First-principles data

ordered Ge<sub>0.1</sub>Si<sub>0.9</sub> (C222<sub>1</sub>, orthorhombic) by HSE06 hybrid DFT -> calculated energy gap 1.82 eV
Sb<sub>9</sub>Te (R-3m, rhombohedral) by r2SCAN+rVV10 -> magnetization M 0.00 μ_B/atom
SnSiS<sub>3</sub> (P1, triclinic) by r2SCAN+rVV10 -> V/N 25.3 A^3/atom
Hf3InGaN2 (P2/m) by r2SCAN meta-GGA -> V/N 15.5 A^3/atom
TcCoB (Pnma) by r2SCAN meta-GGA -> E<sub>form</sub> -0.26 eV atom⁻¹
Y<sub>5</sub>Ni<sub>3</sub> (Cmcm, orthorhombic) by r2SCAN meta-GGA -> crystal density 5.47 g/cm³, E<sub>compound</sub> − E<sub>competing</sub> phases 29 meV/atom, E<sub>coh</sub> 4.58 eV atom⁻¹, total density of states (TDOS) at E<sub>F</sub> 0.94 per eV per atom
Ra<sub>21</sub>Hg<sub>14</sub>Sb<sub>4</sub> (Fmmm, orthorhombic) by r2SCAN+rVV10 -> V/N 41.3 A^3/atom
Pt<sub>2</sub>Se<sub>3</sub> (R-3m, rhombohedral), (0001)-oriented surface by RPBE -> energy of oxygen adsorption with the revised Perdew–Burke–Ernzerhof (RPBE) functional 2.45 eV, energy of adsorption of OH (GGA-RPBE) 1.98 eV, E<sub>ads</sub>(O) − E<sub>ads</sub>(OH) (RPBE) 0.47 eV
germanium(IV) sulfide (I2<sub>1</sub>3, cubic), (110)-oriented surface by r2SCAN+rVV10 -> specific surface energy 0.28 J/m^2
CdBeTe<sub>2</sub> (I-42d, tetragonal) by HSE06 hybrid DFT -> calculated minimum direct band gap 2.66 eV, calculated electronic band gap E<sub>g</sub> with SOC included 2.37 eV
K<sub>2</sub>AcF<sub>5</sub> (Cmcm, orthorhombic), potassium-site barium by r2SCAN, against HSE06's band edges -> donor level below the CBM 1.02 eV, distance of the deepest charge transition level from the closer band edge 1.02 eV
YTiGe (I4/mmm, tetragonal) by r2SCAN meta-GGA -> crystal density 5.47 g/cm³, E<sub>compound</sub> − E<sub>competing</sub> phases -50 meV/atom, E<sub>coh</sub> 5.04 eV atom⁻¹, total density of states (TDOS) at E<sub>F</sub> 0.45 per eV per atom
Cu<sub>3</sub>HfTa<sub>3</sub>O<sub>12</sub> (P2/c, monoclinic), neutral oxygen vacancy, under oxygen-rich conditions by r2SCAN meta-GGA -> formation energy 4.17 eV
KLa<sub>6</sub>O<sub>9</sub> (R-3m, rhombohedral) by r2SCAN meta-GGA -> magnetization M 0.00 μ_B/atom
K<sub>2</sub>MnPt<sub>9</sub>Si<sub>5</sub> (C2, monoclinic) by r2SCAN meta-GGA -> shear modulus μ 36 GPa, E 98 GPa
Pt<sub>2</sub>PbTe (P-6m2, hexagonal) by r2SCAN meta-GGA -> shear modulus μ 29 GPa, E 80 GPa
WFeAl<sub>2</sub>Si<sub>2</sub> (F222, orthorhombic), (311)-oriented surface, non-spin-polarized by r2SCAN meta-GGA (remark: may be polar) -> specific surface energy 2.08 J/m^2
KLaAu<sub>2</sub>Sb<sub>2</sub> (P6<sub>3</sub>/mmc, hexagonal) by r2SCAN meta-GGA -> magnetization M 0.00 μ_B/atom
Pb<sub>3</sub>Se<sub>2</sub>S (Pnma, orthorhombic) by r2SCAN+rVV10 -> magnetization M 0.00 μ_B/atom
ZnGa2Cl4 (P21/c), (111) surface by r2SCAN+rVV10 -> specific surface energy 0.17 J/m^2
RaHfN<sub>2</sub> (Pna2<sub>1</sub>, orthorhombic) by r2SCANh -> magnetization M 0.00 μ_B/atom
rhodium vanadate (C2/m, monoclinic) by r2SCAN+U -> magnetization M 0.00 μ_B/atom
BiTe2 (P-3m1) by r2SCAN+rVV10 -> E<sub>form</sub> -0.10 eV atom⁻¹
K6SeS2 (Immm), (101) surface by r2SCAN meta-GGA -> valence band maximum below the vacuum level 3.37 eV